Computed values

## Ga2 Mg1 O6 Te1 (C2/c, monoclinic)
r²SCAN results
elastic constant (C11): 192 GPa
elastic constant (C12): 96.2 GPa
elastic constant (C13): 81.4 GPa
elastic constant (C22): 140 GPa
elastic constant (C23): 54.9 GPa
elastic constant (C33): 222 GPa

## Ag1 Pt1 Rh1 Sn1 (F4̄3m, cubic)
r²SCAN results
remark: elastically unstable
elastic constant (C11): 96.2 GPa
elastic constant (C12): 219 GPa
elastic constant (C44): 72.4 GPa

## Ca3 P4 Si2 (P2₁/c, monoclinic)
r²SCAN results
elastic constant (C11): 111 GPa
elastic constant (C12): 28.8 GPa
elastic constant (C13): 39.6 GPa
elastic constant (C22): 114 GPa
elastic constant (C23): 38.3 GPa
elastic constant (C33): 119 GPa

## Au6 Ba1 Sn4 (P6̄, hexagonal)
r²SCAN results
remark: elastically unstable
elastic constant (C11): 63.7 GPa
elastic constant (C12): 69.3 GPa
elastic constant (C13): 36.4 GPa
elastic constant (C33): 70.0 GPa
elastic constant (C44): 13.8 GPa

## Ca1 Pb1 Zn1 (P6₃mc, hexagonal)
r²SCAN results
elastic constant (C11): 98.1 GPa
elastic constant (C12): 35.9 GPa
elastic constant (C13): 22.3 GPa
elastic constant (C33): 70.3 GPa
elastic constant (C44): 42.1 GPa

## As1 Se2 Te1 (P1, triclinic)
r2SCAN+rVV10 results
elastic constant (C24): -2.4 GPa
elastic constant (C25): 0.5 GPa
elastic constant (C26): 4.5 GPa
elastic constant (C34): 1.1 GPa
elastic constant (C35): -2.5 GPa
elastic constant (C36): 2.0 GPa

## Ta3Ir (Pm-3n)
r²SCAN results
elastic constant (C11): 525 GPa
elastic constant (C12): 127 GPa
elastic constant (C44): 105 GPa

## Sr3SnS4 (Pmm2)
r2SCAN+rVV10 results
elastic constant (C44): 18.0 GPa
elastic constant (C55): 49.8 GPa
elastic constant (C66): 21.1 GPa

## As2 O7 Ti1 (C2/c, monoclinic)
r²SCAN results
elastic constant (C44): 64.4 GPa
elastic constant (C55): 73.3 GPa
elastic constant (C66): 48.2 GPa
elastic constant (C15): -46.0 GPa
elastic constant (C25): -2.7 GPa
elastic constant (C35): -3.0 GPa

## C4H12AlN (P21/c)
r2SCAN+rVV10 results
elastic constant (C46): -1.2 GPa

## Li1 Pt1 Sn1 Y1 (F4̄3m, cubic)
r²SCAN results
elastic constant (C11): 152 GPa
elastic constant (C12): 77.2 GPa
elastic constant (C44): 71.5 GPa

## Al3 Rh1 Ru2 (P4/mmm, tetragonal)
r²SCAN results
elastic constant (C11): 360 GPa
elastic constant (C12): 153 GPa
elastic constant (C13): 145 GPa
elastic constant (C33): 369 GPa
elastic constant (C44): 127 GPa
elastic constant (C66): 137 GPa

## Au1 Cs1 F4 (Immm, orthorhombic)
r²SCAN results
elastic constant (C11): 28.0 GPa
elastic constant (C12): 7.7 GPa
elastic constant (C13): 14.0 GPa
elastic constant (C22): 40.0 GPa
elastic constant (C23): 24.6 GPa
elastic constant (C33): 58.0 GPa

## Fe1 H6 N2 O4 P1 (P2₁/c, monoclinic)
r2SCAN+U results
elastic constant (C46): 3.7 GPa

## Rb₂Na₄P₆O₁₈·6H₂O (P1̄, triclinic)
r²SCAN results
elastic constant (C11): 43.7 GPa
elastic constant (C12): 19.6 GPa
elastic constant (C13): 18.4 GPa
elastic constant (C22): 33.6 GPa
elastic constant (C23): 18.9 GPa
elastic constant (C33): 56.7 GPa

## Pd1 S6 Ta2 (C2/m, monoclinic)
r2SCAN+rVV10 results
elastic constant (C46): -3.6 GPa

## Sr2ZnSi2 (C2/m)
r²SCAN results
elastic constant (C46): -7.3 GPa

## Pd3 Si1 (C2/m, monoclinic)
r²SCAN results
elastic constant (C46): 7.5 GPa

## Au8 Pd3 (C2/m, monoclinic)
r²SCAN results
elastic constant (C11): 216 GPa
elastic constant (C12): 145 GPa
elastic constant (C13): 132 GPa
elastic constant (C22): 192 GPa
elastic constant (C23): 149 GPa
elastic constant (C33): 207 GPa

## Ag1 Ga1 Zn4 (C2/m, monoclinic)
r²SCAN results
elastic constant (C44): 38.2 GPa
elastic constant (C55): 22.2 GPa
elastic constant (C66): 13.6 GPa
elastic constant (C15): -11.9 GPa
elastic constant (C25): 0.0 GPa
elastic constant (C35): -24.4 GPa

## Bi1 In3 Se1 (P2₁/m, monoclinic)
r2SCAN+rVV10 results
elastic constant (C11): 48.8 GPa
elastic constant (C12): 11.1 GPa
elastic constant (C13): 13.6 GPa
elastic constant (C22): 60.7 GPa
elastic constant (C23): 28.4 GPa
elastic constant (C33): 41.3 GPa

## Br7 Nb3 S1 (P3m1, trigonal)
r2SCAN+rVV10 results
elastic constant (C11): 107 GPa
elastic constant (C12): 29.9 GPa
elastic constant (C13): 9.9 GPa
elastic constant (C33): 36.7 GPa
elastic constant (C44): 9.1 GPa
elastic constant (C14): 2.2 GPa

## As4 Hf2 Ni1 Pd3 Zr1 (Pm, monoclinic)
r²SCAN results
elastic constant (C44): 58.1 GPa
elastic constant (C55): 52.2 GPa
elastic constant (C66): 75.2 GPa
elastic constant (C15): 1.1 GPa
elastic constant (C25): -3.1 GPa
elastic constant (C35): -6.8 GPa

## Cu1 Ga4 Ir1 Sr2 (Amm2, orthorhombic)
r²SCAN results
elastic constant (C44): 20.5 GPa
elastic constant (C55): 27.8 GPa
elastic constant (C66): 56.0 GPa